Computed values

According to HSE06, orthorhombic AlLaCaO4 (space group Cmcm) has a calculated E_gap of 4.76 eV.